formula, system, functional, remark, ⁶⁷Zn C_Q [MHz]
amorphous InGaZnO4 generated with a cooling rate of 3 K/ps, "Zn atom (bonded to 5 O; 3.11 Å from the defect) at interstitial H (charge -1; as H on metal; nearest metals In at 1.9 Å, In at 2.0 Å, Ga at 2.7 Å, Ga at 2.8 Å and Zn at 3.0 Å)", LAK on r²SCAN geometries, "such values missed their lab check; a learned potential made the glass; usually not the lowest form at this charge; the sign means little, as η is near 1", 19.5